Simulation summary

cadmium thioindate in Fd-3m, electrons as charge carriers / r2SCAN+SOC / Seebeck coefficient at 300 K (doping 1e+18 per cm³): -248 μV/K / Seebeck coefficient at 300 K (doping 1e+19 per cm³): -90 μV/K / Seebeck coefficient at 300 K (doping 1e+20 per cm³): -24 μV/K